{"formula": "(100) laurionite-type HPbOBr surface", "case": "3.6 Å film", "xc": "HSE06", "electron affinity [eV]": 3.0}
{"formula": "(100) Mg2CdO3 surface", "sg": "#12", "case": "19.8 Å film", "xc": "revPBE", "electron affinity [eV]": 2.5}
{"formula": "karrooite (magnesium dititanate)", "case": "(001)-oriented surface, 10.1 Å film", "xc": "PBE", "electron affinity [eV]": 3.9}
{"formula": "(100) lanthanum silver oxysulfide surface", "sg": "#129", "case": "12.3 Å film", "xc": "PBE+D3(BJ)", "electron affinity [eV]": 2.9}
{"formula": "(100) sodium zinc antimonide surface", "sg": "#129", "case": "4.4 Å film", "xc": "WC", "electron affinity [eV]": 2.6}
{"formula": "(11-20) 2H-gallium phosphide surface", "case": "7.6 Å film", "xc": "r2SCAN", "electron affinity [eV]": 3.8, "observed": "GaP (F-43m): electron affinity = 4 eV (300 K)"}
{"formula": "Hf2SnS5O", "case": "atomically thin sheet", "xc": "HSE06@PBE", "remark": "doubtful", "electron affinity [eV]": 4.7}
{"formula": "(11-20) PbCdSTe surface", "sg": "#160", "case": "6.4 Å film", "xc": "HSE06@PBE", "electron affinity [eV]": 3.0}
{"formula": "(100) magnesium metasilicate surface", "sg": "#12", "case": "6.2 Å film", "xc": "LDA", "electron affinity [eV]": 3.3}
{"formula": "(010) Hg2ZnTe3 surface", "sg": "#44", "case": "20.6 Å film", "xc": "PBEsol+D3", "electron affinity [eV]": 4.4}
{"formula": "PbSnSe2", "sg": "R-3m", "case": "(11-20) surface, 4.3 Å film", "xc": "PBEsol", "electron affinity [eV]": 3.5}
{"formula": "(11-20) alpha-lithium gallate surface", "case": "8.7 Å film", "xc": "PBEsol", "electron affinity [eV]": 3.3}